DFT (PBEsol) gives Mn replacing Sc at the coincidence interface between Al3Sc(111) and Ti(0001) (solute coverage 1 atom per 0.87 nm², 1:4 coincidence cell, 0° rotation, Ti strained -1.6% and -1.6%) (remark: the same calculation in r2SCAN missed its lab check; an idealized interface, with no sites tried inside the Ti; the conductor would break within itself first) a Rice-Wang strengthening energy per solute atom (positive = strengthening, negative = embrittling), solute remaining on the Al3Sc surface of 0.28 eV. r2SCAN meta-GGA predicts that Cr at the Ir/SiO2 coincidence phase boundary, (111) plane of Ir against the O-terminated (0001) plane of α-quartz SiO2 (one impurity atom per 0.83 nm², near-coincidence match of 13:4 surface cells, in-plane rotation 13.9°, misfit accommodated by straining SiO2 -0.4% and -0.4%) (remark: this method missed its lab check; an idealized interface, with no sites tried inside the SiO2; the partner has distorted; the fracture surfaces are metastable; the bare oxygen-rich face may have a lower form) has a Rice-Wang strengthening energy per solute atom (positive = strengthening, negative = embrittling), solute remaining on the Ir surface of 1.52 eV and a Δ(2γ_int), solute on the Ir fracture surface of 0.29 J/m^2. DFT (PBEsol) predicts that Ir at the Cu/TiN coincidence phase boundary with (111) planes facing each other and N-terminated TiN (one impurity atom per 0.66 nm², near-coincidence match of 4:3 surface cells, in-plane rotation 30°, misfit accommodated by straining TiN -2.4% and -2.4%) (remark: the same calculation in r2SCAN missed its lab check; an idealized interface, with no sites tried inside the TiN) has a Rice-Wang strengthening energy per solute atom (positive = strengthening, negative = embrittling), solute remaining on the TiN surface of 1.33 eV. r2SCAN meta-GGA predicts that interfacial As at coincident Mo(001)/TiN(001) (one impurity atom per 0.79 nm², near-coincidence match of 8:9 surface cells, in-plane rotation 45°, misfit accommodated by straining TiN -0.7% and -0.7%) (remark: this method missed its lab check; an idealized interface, with no sites tried inside the TiN) has a Rice-Wang strengthening energy per solute atom (positive = strengthening, negative = embrittling), solute remaining on the TiN surface of 1.80 eV and a ΔW_sep/A, solute on the TiN fracture surface of 0.36 J/m^2. DFT (PBEsol) predicts that Mo-for-Ru substitution at the CSL interface of RuAl(110) and WC-type TaN(0001) (Ta-terminated) (one impurity atom per 1.51 nm², near-coincidence match of 6:10 surface cells, in-plane rotation 24.7°, misfit accommodated by straining TaN 1.6% and -0.5%) (remark: the same calculation in r2SCAN missed its lab check; an idealized interface, with no sites tried inside the TaN; the conductor would break within itself first) has a Rice-Wang strengthening energy per solute atom (positive = strengthening, negative = embrittling), solute remaining on the TaN surface of 0.70 eV. DFT (PBEsol) predicts that B substituting for Si at the coincidence interface of tetragonal MoSi2(110) with N-terminated WC-type TaN(0001) (one solute atom per 0.71 nm², matched at 4:9 surface cells, rotated by 0.1°, TaN strained by 2.8% and 2.5%) (remark: the same calculation in r2SCAN missed its lab check; an idealized interface, with no sites tried inside the TaN; the fracture surfaces are metastable) has a Rice-Wang strengthening energy per solute atom (positive = strengthening, negative = embrittling), solute remaining on the MoSi2 surface of -0.32 eV. r2SCAN meta-GGA predicts that magnesium at the Σ5 (310)[001] symmetric tilt grain boundary in fcc iridium (1 solute atom per 0.94 nm²) (remark: only its sign was checked against measurements) has a change in ideal work of separation per segregant atom, Rice-Wang thermodynamic model, segregant remaining at its as-fractured site (negative if embrittling) of -0.10 eV and a change in the Griffith work of interfacial separation due to the solute (solute left at the site where cleavage finds it) of -0.02 J/m^2. r2SCAN meta-GGA predicts that MoSi2 (C11b), (114)[1-10] symmetric tilt GB, Cu on Mo site (1 solute atom per 0.81 nm²) (remark: not checked against measurements; the host has moments that may be an artifact; the fracture surfaces are metastable) has a Rice-Wang strengthening energy per solute atom (positive = strengthening, negative = embrittling), solute in its most stable site on either fracture surface of -1.59 eV, a work of separation with solute minus that without, per area (solute at the most stable site of either fracture surface) of -0.31 J/m^2 and a FS segregation energy of the solute from a substitutional site in bulk MoSi2, minimum-energy site on either fracture surface (negative = bound) of -3.47 eV. r2SCAN meta-GGA gives fcc Cu Σ7 (321)[-111] symmetrical tilt boundary containing In (1 solute atom per 0.96 nm²) (remark: only its sign was checked against measurements) a change in ideal work of separation per segregant atom, Rice-Wang thermodynamic model, segregant remaining at its as-fractured site (negative if embrittling) of -0.43 eV and a change in the Griffith work of interfacial separation due to the solute (solute left at the site where cleavage finds it) of -0.07 J/m^2. r2SCAN meta-GGA predicts that interfacial S at coincident W(001)/TiN(001) (one impurity atom per 0.80 nm², near-coincidence match of 8:9 surface cells, in-plane rotation 45°, misfit accommodated by straining TiN -0.2% and -0.2%) (remark: this method missed its lab check; an idealized interface, with no sites tried inside the TiN) has a Rice-Wang strengthening energy per solute atom (positive = strengthening, negative = embrittling), solute remaining on the W surface of -2.78 eV and a Δ(2γ_int), solute on the W fracture surface of -0.55 J/m^2. r2SCAN meta-GGA predicts that Ru_Co substitutional defect at the coincidence-site interface of B20-type CoSi(001) and Ti-terminated TiN(111) (one impurity atom per 1.15 nm², near-coincidence match of 6:15 surface cells, in-plane rotation 0°, misfit accommodated by straining TiN 1.5% and -2.4%) (remark: this method missed its lab check; an idealized interface, with no sites tried inside the TiN; r2SCAN probably overstates its magnetism; the host has moments that may be an artifact; the interface was relaxed in a higher electronic state; the conductor would break within itself first) has a Rice-Wang strengthening energy per solute atom (positive = strengthening, negative = embrittling), solute remaining on the TiN surface of 2.28 eV and a ΔW_sep/A, solute on the TiN fracture surface of 0.32 J/m^2. r2SCAN meta-GGA gives hafnium at the coincidence interface of copper (111) with silicon-terminated 3C-SiC(111) (one impurity atom per 0.72 nm², near-coincidence match of 13:9 surface cells, in-plane rotation 13.9°, misfit accommodated by straining SiC -1.4% and -1.4%) (remark: this method missed its lab check; an idealized interface, with no sites tried inside the SiC; the conductor would break within itself first) a Rice-Wang strengthening energy per solute atom (positive = strengthening, negative = embrittling), solute remaining on the Cu surface of 0.69 eV and a Δ(2γ_int), solute on the Cu fracture surface of 0.15 J/m^2. DFT (PBEsol) gives Au at the Σ3 (111)[1-10] symmetric tilt grain boundary of bcc Mo (1 solute atom per 0.69 nm²) (remark: only its sign in r2SCAN was checked against measurements) a Rice-Wang strengthening energy per solute atom (positive = strengthening, negative = embrittling), solute in its most stable site on either fracture surface of -0.60 eV. RPBE gives Cu substituting for Ti at the Σ3 (112)[1-10] symmetric tilt grain boundary in rock-salt TiN (1 solute atom per 0.88 nm²) (remark: not checked against measurements) a Rice-Wang strengthening energy per solute atom (positive = strengthening, negative = embrittling), solute in its most stable site on either fracture surface of -1.03 eV. RPBE predicts that Mo-for-Al substitution at the Σ5 (310)[001] STGB of θ-CuAl2 (1 solute atom per 0.91 nm²) (remark: not checked against measurements) has a Rice-Wang strengthening energy per solute atom (positive = strengthening, negative = embrittling), solute in its most stable site on either fracture surface of 0.23 eV. r2SCAN meta-GGA predicts that Al substituting for Si at the coincidence CoSi2–Ta interface (Si-terminated CoSi2(111), bcc Ta(110)) (solute coverage 1 atom per 1.22 nm², 5:8 coincidence cell, 24.7° rotation, Ta strained 0.5% and -1.5%) (remark: this method missed its lab check; an idealized interface, with no sites tried inside the Ta; the conductor would break within itself first) has a Rice-Wang strengthening energy per solute atom (positive = strengthening, negative = embrittling), solute remaining on the CoSi2 surface of 0.29 eV and a ΔW_sep/A, solute on the CoSi2 fracture surface of 0.04 J/m^2. r2SCAN meta-GGA gives Al on the Mo site at the tetragonal MoSi2(110)/TiN(001) coincidence interface (one impurity atom per 1.06 nm², near-coincidence match of 6:12 surface cells, in-plane rotation 1.7°, misfit accommodated by straining TiN 2.7% and -3.8%) (remark: this method missed its lab check; an idealized interface, with no sites tried inside the TiN; a lower, rearranged form isn't counted) a Rice-Wang strengthening energy per solute atom (positive = strengthening, negative = embrittling), solute remaining on the MoSi2 surface of -1.00 eV and a ΔW_sep/A, solute on the MoSi2 fracture surface of -0.15 J/m^2. DFT (PBEsol) predicts that Mg at the Rh/TaN coincidence phase boundary, (111) plane of Rh against the Ta-terminated (0001) plane of WC-type TaN (one impurity atom per 1.00 nm², near-coincidence match of 16:13 surface cells, in-plane rotation 13.9°, misfit accommodated by straining TaN 1.5% and 1.5%) (remark: the same calculation in r2SCAN missed its lab check; an idealized interface, with no sites tried inside the TaN; the conductor would break within itself first) has a Rice-Wang strengthening energy per solute atom (positive = strengthening, negative = embrittling), solute remaining on the TaN surface of 0.07 eV. RPBE predicts that Ga at the Cu/TaN coincidence phase boundary, (111) plane of Cu against the Ta-terminated (0001) plane of WC-type TaN (one impurity atom per 0.66 nm², near-coincidence match of 4:3 surface cells, in-plane rotation 30°, misfit accommodated by straining TaN -0.6% and -0.6%) (remark: the same calculation in r2SCAN missed its lab check; an idealized interface, with no sites tried inside the TaN; the conductor would break within itself first) has a Rice-Wang strengthening energy per solute atom (positive = strengthening, negative = embrittling), solute remaining on the TaN surface of -0.28 eV. RPBE predicts that Cl substituted for Mo at the coincidence interface of tetragonal MoSi2(110) and the Ru(0001) surface (solute coverage 1 atom per 1.24 nm², 7:19 coincidence cell, 4.2° rotation, Ru strained 1.6% and 1.3%) (remark: the same calculation in r2SCAN missed its lab check; an idealized interface, with no sites tried inside the Ru; the conductor would break within itself first) has a Rice-Wang strengthening energy per solute atom (positive = strengthening, negative = embrittling), solute remaining on the Ru surface of -4.17 eV. r2SCAN meta-GGA predicts that Mn_Al at the RuAl(110)/α-quartz SiO2(0001) coincidence interface with O-terminated SiO2 (one impurity atom per 1.26 nm², near-coincidence match of 10:6 surface cells, in-plane rotation 0°, misfit accommodated by straining SiO2 1.1% and -1%) (remark: this method missed its lab check; an idealized interface, with no sites tried inside the SiO2; the partner has distorted; the host has moments that may be an artifact; the interface was relaxed in a higher electronic state; the conductor would break within itself first; the fracture surfaces are metastable; the bare oxygen-rich face may have a lower form) has a Rice-Wang strengthening energy per solute atom (positive = strengthening, negative = embrittling), solute remaining on the RuAl surface of -0.24 eV and a ΔW_sep/A, solute on the RuAl fracture surface of -0.03 J/m^2. RPBE gives Ag at the Σ3 (112)[1-10] symmetric tilt grain boundary of bcc W (1 solute atom per 0.74 nm²) (remark: only its sign in r2SCAN was checked against measurements) a Rice-Wang strengthening energy per solute atom (positive = strengthening, negative = embrittling), solute in its most stable site on either fracture surface of -2.47 eV. DFT (PBEsol) gives Ti-for-W substitution at the CSL interface of tetragonal WSi2(110) and TiN(111) (N-terminated) (one impurity atom per 0.71 nm², near-coincidence match of 4:9 surface cells, in-plane rotation 0.2°, misfit accommodated by straining TiN 1.2% and 0.4%) (remark: the same calculation in r2SCAN missed its lab check; an idealized interface, with no sites tried inside the TiN; the fracture surfaces are metastable) a Rice-Wang strengthening energy per solute atom (positive = strengthening, negative = embrittling), solute remaining on the WSi2 surface of 0.82 eV. r2SCAN meta-GGA gives Cu replacing Si at the Σ3 (112)[1-10] symmetrical tilt grain boundary in C1 CoSi2 (1 solute atom per 1.04 nm²) (remark: not checked against measurements; the fracture surfaces are metastable) a Rice-Wang strengthening energy per solute atom (positive = strengthening, negative = embrittling), solute in its most stable site on either fracture surface of -0.16 eV, a work of separation with solute minus that without, per area (solute at the most stable site of either fracture surface) of -0.02 J/m^2 and a FS segregation energy of the solute from a substitutional site in bulk CoSi2, minimum-energy site on either fracture surface (negative = bound) of -1.36 eV.